With r2SCAN on HSE06 geometries, we obtain for F in an interstitial position neighboring a monovacancy in diamond cubic elemental silicon (charge 0, spin 1/2, about Cs symmetry, nucleus: F with 1 Si at 1.64 Å, part of the defect, 2.88 Å from the atom with the most spin) (remark: in a test radical the isotropic part was over 25% off the all-electron value) an isotropic ¹⁹F hyperfine coupling constant of 146 MHz and a ¹⁹F dipolar hyperfine coupling T (A∥ = A_iso + 2T) of 18.2 MHz.
Calculations on F in an interstitial position neighboring a Ga vacancy in alpha-gallium mononitride (charge +1, spin 3/2, about C3v symmetry, nucleus: F with 1 N at 1.46 Å, part of the defect, 2.58 Å from the atom with the most spin) with HSE06 hybrid DFT (remark: a state with opposed spins is lower; the ground state is unsure; in a test radical the isotropic part was over 25% off the all-electron value) yield an isotropic ¹⁹F hyperfine coupling constant of 165 MHz and a ¹⁹F dipolar hyperfine coupling T (A∥ = A_iso + 2T) of -11.0 MHz.
Calculations on F on O's site next to a vacancy of In in bixbyite In2O3 in Ia-3 (charge -1, spin 1/2, on the In site with 6 O at a mean 2.19 Å, about C1 symmetry, nucleus: F with 3 In at 2.21 to 2.31 Å, part of the defect, 4.61 Å from the atom with the most spin) with HSE06 hybrid DFT (remark: this charge is never the stable one; in a test radical the isotropic part was over 25% off the all-electron value) yield an isotropic ¹⁹F hyperfine coupling constant of -0.35 MHz and a ¹⁹F dipolar hyperfine coupling T (A∥ = A_iso + 2T) of 0.71 MHz.
With DD-PBE0 on HSE06 geometries, we obtain for O-site F neighboring Si-site Al in α-quartz silicon(IV) oxide in P3221, #154 (charge +1, spin 1/2, about C1 symmetry, nucleus: F with 1 Si at 1.68 Å and 1 Al at 1.81 Å, part of the defect, 2.77 Å from the atom with the most spin) (remark: HSE06, which gave the structure, may spread the hole too far) an isotropic ¹⁹F hyperfine coupling constant of -11.8 MHz, a ¹⁹F dipolar hyperfine coupling T (A∥ = A_iso + 2T) of 1.48 MHz and a Voronoi spin population of the atom of -0.002 electrons.